Simulation summary

Calculations on tetragonal Y2ScCu3 in P4/mmm with MACE-MPA-0 (machine-learned potential) yield an elastic constant C44 of 40.68 GPa, a Poisson's ratio (Hill average) of 0.279, a longitudinal speed of sound in a polycrystal of 4.601 km/s, a transverse speed of sound in a polycrystal of 2.546 km/s and an elastic Debye temperature of 311.1 K.
With r2SCAN+D3(BJ), we obtain for a neutral Ti monovacancy (v_Ti) in rhombohedral Zr2Ti2VN5 in R-3m (simulation box of 40 atoms) a density of states within about 0.4 eV of the Fermi level of 0.384 states/eV per atom.
With DFT-LDA, we obtain for cubic PdTl2Br6 in Fm-3m (remark: doubtful: the gap is so narrow that the bands may be crossed or inverted) a calculated band gap of 0.03 eV.
Calculations on the (100) surface of In2Ga3Sb5 in I-4m2 (4.4 Å film) with r2SCAN+rVV10 yield an electron affinity of 3.96 eV.
With HSE06 hybrid DFT, we obtain for a nanosheet of trigonal Sn2NiF6 in P-3 (thickness 1 layer) a hole mass (harmonic mean over directions) of 4.641 m_e and a largest spin moment on one atom of 1.796 μB.
Calculations on monoclinic IrCo3Ni in Cm with HSE06 hybrid DFT yield a net magnetic moment of 1.50 μB per atom.
Calculations on a neutral P-on-Al antisite defect (PAl) (next to 4 P) in triclinic In4Al3P4As3 in P1 (28-atom simulation cell, with respect to the elemental phases) with MACE-MPA-0 (machine-learned potential) yield a formation energy of 2.46 eV.
Calculations on orthorhombic Fe5Al3 in Cmmm with EAM (force field) yield a volume of 12.9 Å³ per atom.
With optB88-vdW, we obtain for a neutral Cu monovacancy (VCu) (next to 2 Au and 10 Cu) in hexagonal AuCu5 in P-62m (simulation box of 36 atoms) a density of states within about 0.4 eV of the Fermi level of 0.299 states/eV per atom.
With HSEsol, we obtain for tetragonal ordered PdNiAs0.5P0.5 in P4mm a density of states within about 0.4 eV of the Fermi level of 0.453 states/eV per atom.
Calculations on a K dopant on a Ca site (KCa) in tetragonal CaAgAsO4 in I-4 (1 out of 4) with r2SCAN meta-GGA yield a net spin moment of the cell of 1 μB and a largest spin moment on one atom of 0.448 μB.
With r2SCAN meta-GGA, we obtain for the neutral H interstitial (H_i) in orthorhombic TiIrGe in Pnma (24-atom simulation cell, with respect to the elemental phases) a formation energy of 0.29 eV.